At the DFT (r2SCAN) level, MgMnZrS4 [Imma] shows an electron DOS mass mde of 0.73 m_0, an effective density of states for electrons at T = 300 K of 1.6e+19 cm^-3, an energy separation to the next conduction band of the same spin of 0.00 eV, a hole effective mass of 1.2 m_0, a valence-band density-of-states effective mass of 1.5 m_0 and a 300 K effective density of valence-band states NV of 4.5e+19 cm^-3.
According to DFT (r2SCAN), C15 Mg₂Pr has a plasma frequency of 3.44 eV, an rms electron group velocity at EF of 3.63 ×10⁵ m/s and a bulk resistivity × electron mean free path of 16.1 ×10⁻¹⁶ Ω m².